Computed values

1. Ta<sub>5</sub>N<sub>6</sub> (space group No. 193), H bound to the Ta vacancy, lowest-energy Ta site, H coordinated to 1 N: r²SCAN (remark: the real crystal is probably full of vacancies, unlike this ideal one) H Bader charge 0.47 e, H Bader volume 2.2 Å^3
2. O vacancy holding one H in amorphous In-Sb oxide (In:Sb = 5:1), q = 0, H–Sb = 2.05 Å, H–In = 2.14 Å, nearest O at 2.43 Å from H: r²SCAN (remark: a learned potential made the glass) net Bader charge of H -0.40 e
3. an O vacancy holding one H in amorphous In-Ga-Zn oxide (In:Ga:Zn = 1:2:1), charge 0, with H bonded to Zn at 1.68 Å, In at 2.02 Å, and 2.69 Å from the nearest O: r²SCAN (remark: a learned potential made the glass) net Bader charge of H -0.44 e
4. hydrogen-occupied oxygen vacancy (one H) in a-In-W-Zn-O, metal atomic ratio In:W:Zn = 3:1:2, defect charge 0, H bridging two In at 1.82 and 2.04 Å, H to nearest O 2.85 Å: r²SCAN (remark: a learned potential made the glass) net Bader charge of H -0.44 e